| formula | space group | case | functional | result | measured |
|---|---|---|---|---|---|
| TbFe6Ge4 | P-6m2 | - | GGA-PBE | cell length a 6.883 Å; unit-cell edge length c 3.840 Å | - |
| Cu2OSe | P-4m2 | (001) plane strained biaxially by -0.8% | GGA-PBE | cell length a 3.226 Å; unit-cell edge length c 5.927 Å; ρ_calc 5.977 g/cc; mean distance to the closest neighbouring atom 2.100 Å; shortest center-to-vertex distance in the Cu coordination polyhedron 1.998 Å; maximum distance from Cu to its first-shell neighbors 1.998 Å | - |
| NbWS4 (niobium tungsten sulfide) | - | sheet | GGA-PBEsol | cell length a 3.233 Å; cell parameter along the b axis 5.615 Å; mean distance to the closest neighbouring atom 2.411 Å; vertical distance between the top and bottom atoms 3.126 Å | - |
| Lu2CrN2O2 | P-6m2 | at 3 GPa | GGA-PBEsol | cell length a 3.202 Å; unit-cell edge length c 9.281 Å; ρ_calc 9.309 g/cc; mean distance to the closest neighbouring atom 2.059 Å; average of the 6 shortest interatomic distances from the Lu site 2.280 Å | - |
| FeCoPtNi | Pmmm | -1.5% uniaxial strain along [010] | GGA-PBEsol | cell length a 3.608 Å; cell parameter along the b axis 3.554 Å; unit-cell edge length c 3.703 Å; ρ_calc 12.89 g/cc; mean distance to the closest neighbouring atom 2.532 Å; shortest center-to-vertex distance in the Pt coordination polyhedron 2.532 Å | - |
| Fe2Na2O3F2 | C2/m | - | PBE+U | cell length a 11.92 Å; cell parameter along the b axis 8.278 Å; unit-cell edge length c 5.691 Å; ∠(a, c) of the conventional cell 91.50 degrees | - |
| Pb2FeTaO6 (lead iron tantalum oxide) | Fm-3m | under an applied pressure of 4 GPa | GGA-PBEsol | cell length a 7.927 Å; ρ_calc 9.965 g/cc; mean distance to the closest neighbouring atom 2.141 Å; average of the 6 shortest interatomic distances from the Fe site 1.990 Å | - |
| ordered W0.75Mo0.25S2 | Pmm2 | (010) plane strained biaxially by -3.6% | PBE+D3(BJ) | cell length a 3.038 Å; cell parameter along the b axis 12.26 Å; unit-cell edge length c 5.263 Å; ρ_calc 7.655 g/cc; mean distance to the closest neighbouring atom 2.384 Å; shortest center-to-vertex distance in the Mo coordination polyhedron 2.380 Å | - |
| ordered ZnS0.5Se0.5 | P-4m2 | (001) plane strained biaxially by +0.5% | GGA-PBE | cell length a 3.974 Å; unit-cell edge length c 5.556 Å; ρ_calc 4.576 g/cc; mean distance to the closest neighbouring atom 2.404 Å; shortest center-to-vertex distance in the Se coordination polyhedron 2.467 Å; maximum distance from Se to its first-shell neighbors 2.467 Å | - |
| ordered SnSe1.25S0.75 | Cm | - | r²SCAN | cell length a 13.14 Å; cell parameter along the b axis 7.531 Å; unit-cell edge length c 7.698 Å; ρ_calc 5.161 g/cc; mean distance to the closest neighbouring atom 2.642 Å; ∠(a, c) of the conventional cell 125.3 degrees | - |
| ordered Cd0.25Zn0.75S0.75Se0.25 | Cm | - | GGA-PBE | cell length a 14.78 Å; cell parameter along the b axis 3.970 Å; unit-cell edge length c 6.908 Å; ρ_calc 4.480 g/cc; mean distance to the closest neighbouring atom 2.393 Å; ∠(a, c) of the conventional cell 117.8 degrees | - |
| ordered MoS0.5Te1.5 | P3m1 | (0001) plane strained biaxially by +2% | rev-vdW-DF2 | cell length a 3.507 Å; unit-cell edge length c 13.45 Å; ρ_calc 7.036 g/cc; mean distance to the closest neighbouring atom 2.645 Å; shortest center-to-vertex distance in the Mo coordination polyhedron 2.473 Å; maximum distance from Mo to its first-shell neighbors 2.746 Å | - |
| CdMnSSe | P3m1 | spins alternating (0001) planes | GGA-PBE | cell length a 4.197 Å; unit-cell edge length c 6.794 Å; ρ_calc 4.460 g/cc; mean distance to the closest neighbouring atom 2.481 Å | - |
| Bi2Sb2SeTe5 | - | sheet | GGA-PBEsol | cell length a 4.247 Å; cell parameter along the b axis 7.358 Å; mean distance to the closest neighbouring atom 3.010 Å; vertical distance between the top and bottom atoms 7.425 Å | - |
| ordered Ge0.5Si2Sn0.5C2 | P3m1 | (0001) plane strained biaxially by +0.75% | rev-vdW-DF2 | cell length a 3.115 Å; unit-cell edge length c 16.17 Å; ρ_calc 4.296 g/cc; mean distance to the closest neighbouring atom 1.995 Å; shortest center-to-vertex distance in the Ge coordination polyhedron 2.501 Å; maximum distance from Ge to its first-shell neighbors 2.501 Å | - |
| ZnSnSSe | P-6m2 | under an applied pressure of 4 GPa | rev-vdW-DF2 | cell length a 3.786 Å; unit-cell edge length c 16.06 Å; ρ_calc 4.918 g/cc; mean distance to the closest neighbouring atom 2.463 Å | - |
| Y4CrGa12 intermetallic | Im-3m | - | GGA-PBE | cell length a 8.638 Å | - |
| AlB3N4 | Pmm2 | under an applied pressure of 1 GPa | rev-vdW-DF2 | cell length a 2.643 Å; cell parameter along the b axis 6.220 Å; unit-cell edge length c 4.714 Å; ρ_calc 2.474 g/cc; mean distance to the closest neighbouring atom 1.502 Å; shortest center-to-vertex distance in the N coordination polyhedron 1.367 Å | - |
| Zr3MoC4 (zirconium molybdenum carbide) | C2/m | - | GGA-PBEsol | cell length a 10.74 Å; cell parameter along the b axis 3.233 Å; unit-cell edge length c 5.595 Å; ρ_calc 7.253 g/cc; mean distance to the closest neighbouring atom 2.250 Å; ∠(a, c) of the conventional cell 100.1 degrees | - |
| Fe2PtNi intermetallic | Pmmm | - | GGA-PBEsol | cell length a 2.618 Å; cell parameter along the b axis 3.626 Å; unit-cell edge length c 5.163 Å; ρ_calc 12.38 g/cc; mean distance to the closest neighbouring atom 2.490 Å | - |
| Se | P3121 | (0001) plane strained biaxially by -2.4% | PBE+D3(BJ) | cell length a 3.964 Å; unit-cell edge length c 5.204 Å; ρ_calc 5.554 g/cc; mean distance to the closest neighbouring atom 2.457 Å; shortest center-to-vertex distance in the Se coordination polyhedron 2.457 Å; maximum distance from Se to its first-shell neighbors 2.457 Å | unstrained Se (hexagonal (hP3), P3121): a = 4.366, c = 4.959 Å; unstrained Se (hexagonal chains, P3121): density 4.81 g/cm³ (298 K) |
| KLaTi2O6 (potassium lanthanum titanium oxide) | Fm-3m | - | GGA-PBEsol | cell length a 7.773 Å; ρ_calc 5.229 g/cc; mean distance to the closest neighbouring atom 2.104 Å | - |
| Gd2CuHgAl6 intermetallic | P4mm | - | PBE+U | cell length a 4.205 Å; unit-cell edge length c 11.18 Å | - |
| Al2Cu | P-3m1 | - | GGA-PBE | cell length a 2.874 Å; unit-cell edge length c 6.200 Å; ρ_calc 4.401 g/cc; mean distance to the closest neighbouring atom 2.576 Å | Al2Cu (khatyrkite, I4/mcm): density 4.42 g/cm³ (calculated from X-ray cell, natural crystal with minor Zn) |